DFT results

At the r2SCAN+rVV10 level, K4Tm3ScSe8 [R-3m] shows a hole effective mass in the ab plane of 0.47 m₀ and a c-axis hole effective mass of 3.2 m₀. According to DFT (r2SCAN), Na2Ba(SeO3)2 [P-1] has an E_form of -1.73 eV/atom. According to DFT (r2SCAN), PdAgAu₂ [Fm3̄m] has a perceptual lightness L* of 80, an a* (CIELAB colour) of 2, a CIELAB yellow-blue coordinate b* of 3 and a CIELAB chroma C* of 4. According to DFT (r2SCAN), Re₃P₄ [C2/m] has a N_5d(E_F) of Re in states/(eV·Re atom) of 0.61 and a N_3p(E_F) of P in states/(eV·P atom) of 0.13. According to DFT (r2SCAN), AlRhSe₃ [Pnma] has an avg. Bader charge (Al) of 2.21 e, an avg. Bader charge (Rh) of 0.38 e and an avg. Bader charge (Se) of -0.86 e. According to hybrid DFT (HSE06), KPuSn2Br8 [P2/m] has a computed E_g of 2.73 eV. According to DFT (r2SCAN), InNbSeS [P3m1] has a cell volume per atom of 22.4 A^3/atom. According to DFT (r2SCAN), the 119Sn Mössbauer parameters of Ca₄Ag₂Sn [R3̄m] has a Sn isomer shift relative to CaSnO₃ or SnO₂ of 1.98 mm/s, an electric quadrupole splitting at the tin nucleus of 0.05 mm/s, a principal EFG component V_zz at the Sn site of -0.63 ×10²¹ V/m² and an asymmetry parameter η of the Sn EFG tensor of 0.00.